Computed values

formula; space group; theory; theoretical density [g/cc]; formation energy with respect to competing phases [meV atom⁻¹]; cohesive energy per atom [eV per atom]
W3TeS5; C2/m; r²SCAN+rVV10; 7.93; 22; 5.53